{"formula": "a-InGaZnO4 with 6.9 surface OH sites per nm²", "case": "band of the O-H stretch of hydrogen-bonded OH bonded to Ga and In (one mode per cell) at the reacting site before the step O-H* + MoO2Cl2 → O-MoO2Cl* + HCl, lateral cell size 1.2 nm²", "xc": "PBEsol", "remark": "one small patch, and a learned potential made the glass", "bond length averaged over the stretching bonds [Å]": 1.003}
{"formula": "SiO2(101) (α-cristobalite, 4.9 single silanols/nm²)", "case": "band of the Si-Cl stretch of Cl bonded to Si (one mode per cell) at the reacting site after the step O-H* + SiMe3Cl → O-SiMe2Cl* + CH4, lateral cell size 1.6 nm²", "xc": "PBEsol", "remark": "the product may have lower forms", "bond length averaged over the stretching bonds [Å]": 2.125}